Calculations on a C atom (in a molecule with no bond to the surface; bonded to 3 H and O) of intact adsorbed MeOH on a-Si3N4 with 4.3 NH2/nm² and 4.3 NH/nm² (coverage 0.86 per nm²) with r2SCAN+rVV10 (remark: one small patch, and a learned potential made the glass; the surface is metastable, as it has a lower form) yield a smallest bond length d(C–H) of 1.09 Å, a d_max(C–H) of 1.10 Å, an interatomic distance between bonded C and O atoms of 1.42 Å and a height h above the top non-H atom of the adsorbate-free slab of 0.7 Å.